Calculated properties

Calculations on a Zn atom (neighbours O at 1.91, 1.94, 1.95 and 2.12 Å; H at 1.82 Å; nearest metal In at 3.22 Å; 1.82 Å from the defect) at interstitial H (charge 0; as H on metal; nearest metals Zn at 1.8 Å, Ga at 2.7 Å, Zn at 2.8 Å, Ga at 3.1 Å and Ga at 3.2 Å) in amorphous InGaZnO4 cooled from the melt at 3 K/ps with HSE06 on r²SCAN geometries (remark: a learned potential made the glass; the isotropic part lacks core polarization; this form is never the stable one in HSE06) yield an isotropic value of the ⁶⁷Zn hyperfine A tensor of -48.3 MHz, a principal ⁶⁷Zn hyperfine coupling constant of smallest magnitude of -29.5 MHz, an intermediate-magnitude ⁶⁷Zn A-tensor principal component of -53.6 MHz and a zinc-67 principal hyperfine parameter A of largest magnitude of -61.8 MHz.